Computed values

formula	space group	system	theory	remark	result	measured
CsRhSe2	P-3m1, No. 164	-	rev-vdW-DF2	doubtful: it includes the strain energy of another functional's geometry	E_f -0.7 eV per atom	-
IrPt6Ag	P4/mmm, No. 123	-	HSE03	-	density of states N(E) averaged over approximately E_F ± 0.4 eV 0.960 states/eV per atom	-
TiSn3S6Se2	R-3m	neutral Se-on-Sn antisite, 24-atom cell	PBE0	-	calculated largest energy gap near the Fermi level 1.719 eV; calculated gap between the highest occupied and lowest unoccupied levels 1.719 eV	-
Mg4Zn3	P6/mmm, No. 191	-	HISS	-	density of states N(E) averaged over approximately E_F ± 0.4 eV 0.273 states/eV per atom	-
Co2PtNi2	R-3m	(10-11) surface, 4.4 Å film	r²SCAN	-	workfunction 4.8 eV	-
CsCdCl2Br	P4/mmm	neutral Br vacancy, 40-atom cell	r²SCAN	-	average outward relaxation of the first-neighbor shell around the defect 0.062 angstrom; max. displacement of host atoms 0.306 angstrom	-
ZrIrSb	P-42m, No. 111	-	vdW-DF3-opt2	-	E_f -0.6 eV per atom	-
NaSr2LaS4	P2/m, No. 10	neutral La-on-Sr antisite defect (site 2 of 2), 32-atom simulation cell, with respect to the elemental phases	HSE	doubtful: it includes the strain energy of another functional's geometry	E_form -0.2 eV	-
Pd4As	P-421c, No. 114	(001) slab, film thickness 11.3 Å	GGA-PBEsol	-	density of states N(E) averaged over approximately E_F ± 0.2 eV 0.633 states/eV per atom	-
Ga2TeSe	Pnma, No. 62	-	PET-OMat-S+D3(BJ) (machine-learned potential)	-	E_f -0.4 eV per atom	-
A-site-ordered perovskite YV4Cu3O12	-	neutral missing O atom, 40-atom simulation cell, with respect to the elemental phases	GGA-PBEsol	-	E_form 4.3 eV	-
Ni5Ge2	Cccm, No. 66	neutral Ni-on-Ge antisite defect, 28 atoms per supercell	LDA	-	density of states N(E) averaged over approximately E_F ± 0.4 eV 0.927 states/eV per atom	-
ScHf3Zn8	P3m1, No. 156	neutral missing Zn atom (site 4 of 4), 36-atom simulation cell, with respect to the elemental phases	HSE	doubtful: it includes the strain energy of another functional's geometry	E_form 1.9 eV	-
Ag4SnSe5	I4/m, No. 87	-	MACE-MPA-0 (machine-learned potential)	-	lowest optical-branch frequency at the BZ center (negative for an imaginary mode) 48.74 cm^-1	-
Pd2Ni3	R-3m, No. 166	-	EAM (force field)	-	mean atomic volume 13 Å³ per atom	-
Sr2IrNiGa4	Pm	-	PET-OMat-S (machine-learned potential)	-	mean atomic volume 21 Å³ per atom	-
HfTaN	P4/nmm, No. 129	Bi incorporated on the Ta sublattice, 1-in-8 replacement	GGA-PBEsol	-	density of states N(E) averaged over approximately E_F ± 0.4 eV 0.503 states/eV per atom	-
As2Se3 (arsenic triselenide)	P-3m1, No. 164	freestanding sheet, 1-layer-thick film	GW (G₀W₀@r²SCAN)	-	calculated E_g^dir 1.604 eV	bulk As2Se3 (phase not stated): smallest direct gap 2.2 eV (single crystal, optical absorption and photoconduction)
RbAgGaF6	C2	(100) surface, 8.6 Å film	GGA-PBEsol	-	density of states N(E) averaged over approximately E_F ± 0.2 eV 0.584 states/eV per atom	-
LaYIrGa	Amm2, No. 38	(010) slab, film thickness 6.2 Å	r²SCAN	-	workfunction 3.1 eV	-
PbCd2SeTe2	Cm, No. 8	(010) slab, film thickness 6.8 Å	HSE	-	E_surf 0.2 J m⁻²	-
K4AgCl5	I4, No. 79	(100) slab, film thickness 4.8 Å	GGA-PBEsol	-	EA 2.0 eV	-
Nb4V2C3	P31m, No. 157	(10-10) slab, film thickness 13.7 Å	HISS	-	workfunction 3.3 eV	-
Sc2In2GaN5	C2/m, No. 12	(100) slab, film thickness 9.2 Å	PET-OMat-S+D3(BJ) (machine-learned potential)	-	E_surf 2.8 J m⁻²	-
NbCo5	Cmmm, No. 65	-	r²SCAN	-	mean atomic volume 12 Å³ per atom	-
Sr3Pd2Ge4	C2/m	(110) surface, 7.8 Å film	HSE	-	workfunction 3.4 eV	-
Ti4RhAg	P4/mmm	(110) surface, 6.4 Å film	r²SCAN+rVV10	-	density of states N(E) averaged over approximately E_F ± 0.2 eV 1.466 states/eV per atom	-
LaRu2SiAs	I4mm, No. 107	(100) slab, film thickness 6.3 Å	HSE	doubtful: it includes the strain energy of another functional's geometry	E_surf 2.0 J m⁻²	-
HfNb4C3	P63/mmc	-	PET-MAD-S 1.6 (machine-learned potential)	-	elastic stiffness coefficient c44 63.77 GPa; Voigt-Reuss-Hill Poisson ratio ν_VRH 0.294	-
Mg2Sc6O	Fm-3m	-	GGA-PBEsol	-	density of states N(E) averaged over approximately E_F ± 0.4 eV 1.120 states/eV per atom	-
LiCa3SbO6	R-3c, No. 167	Na incorporated on the Ca sublattice, 1-in-12 replacement	r²SCAN	-	length of lattice vector a 9.392 angstrom; lattice constant c 10.83 angstrom; mean dopant–neighbour distance over the 6 closest atoms 2.502 angstrom; per-atom volume change ΔV/V_0 0.190 %	-
MoP2 (molybdenum diphosphide)	Cmc21, No. 36	Y incorporated on the Mo sublattice, 1-in-12 replacement	HSE	-	substitution energy 1.4 eV	-